We ran r²SCAN on Ta5Mn3 (P4/mmm) and found that its nearest-neighbour Ta–Mn distance is 2.64 angstrom.

We ran r²SCAN on PuLa2S3 (P-3m1) and found that its nearest-neighbour Pu–S distance is 2.85 angstrom and its nearest-neighbour La–S distance is 2.94 angstrom.

When RhMoNbTa (P4mm) is calculated with r²SCAN, the nearest-neighbour Nb–Mo distance is 2.74 angstrom, the nearest-neighbour Ta–Mo distance is 2.75 angstrom and the nearest-neighbour Ta–Rh distance is 2.77 angstrom.

We ran r²SCAN on Ru2BaSi2 (I4/mmm) and found that its nearest-neighbour Ru–Si distance is 2.35 angstrom and its nearest-neighbour Ba–Ru distance is 3.54 angstrom.

We ran r²SCAN on Au6Sr2GeSi (Pmmn) and found that its nearest-neighbour Au–Si distance is 2.37 angstrom, its nearest-neighbour Au–Ge distance is 2.48 angstrom and its nearest-neighbour Sr–Au distance is 3.32 angstrom.

We ran r²SCAN+U on CrEu2O3 (Immm) and found that its nearest-neighbour Cr–O distance is 1.94 angstrom and its nearest-neighbour Eu–O distance is 2.42 angstrom.

We ran r²SCAN+rVV10 on KPb2CeSe4 (P2/m) and found that its nearest-neighbour Ce–Se distance is 2.97 angstrom, its nearest-neighbour Pb–Se distance is 3.02 angstrom and its nearest-neighbour K–Se distance is 3.12 angstrom.

When HgH2SCl2 (Cmc2_1) is calculated with r²SCAN+rVV10, the nearest-neighbour H–S distance is 1.36 angstrom, the nearest-neighbour H–Cl distance is 2.33 angstrom and the nearest-neighbour Hg–S distance is 2.50 angstrom.